Calculations on Ti₃O₃N₂ in Cmcm with HSE06 hybrid DFT yield a computed band gap of 2.73 eV.

Calculations on vaterite lutetium borate in C2/c with r2SCAN meta-GGA yield a computed band gap of 6.12 eV.

Calculations on RuSn₂H₆ in Fm-3m with HSE06 hybrid DFT yield a computed band gap of 1.01 eV.

Calculations on half-Heusler YAuSn in F-43m with HSE06 hybrid DFT yield a computed band gap of 0.19 eV.

With r2SCAN+rVV10, we obtain for Na₈Au₂Te₅Cl₃₀ in P-1 a computed band gap of 2.15 eV.

Calculations on MgZnS₂ in Pna2₁ with evGW0 yield a computed band gap of 4.86 eV.

Calculations on PbCe₂ThGe₄O₁₆ in P1 with HSE06 hybrid DFT yield a computed band gap of 2.73 eV.

Calculations on BaLa₂Ni₆B₆C₃ in I4/mmm with r2SCAN meta-GGA yield a computed band gap of 0.00 eV.

Calculations on BiRhWO6 in P3 with DD-r2SCANH with spin-orbit coupling yield a computed band gap of 2.27 eV.

With HSE06 hybrid DFT, we obtain for silicon disulfide in P2₁/c a computed band gap of 4.08 eV.

With HSE06 hybrid DFT, we obtain for AgAuSc₂O₄ in Pmmn a computed band gap of 3.19 eV.

Calculations on CsLi₂NdAs₂ in P-3m1 with HSE06 hybrid DFT (remark: 4f levels left out) yield a computed band gap of 1.22 eV.

With HSEsol, we obtain for Mg₅Cd₃GaSe₉ in P1 a computed band gap of 1.03 eV.

With HSE06 hybrid DFT, we obtain for SbO₂(OH)·H₂O in P2₁ a computed band gap of 4.32 eV.

Calculations on RuP in P213 with HSE06 hybrid DFT yield a computed band gap of 0.00 eV.

With vdW-DF-cx, we obtain for CsSi₃BP₄ in Pbcm a computed band gap of 1.24 eV.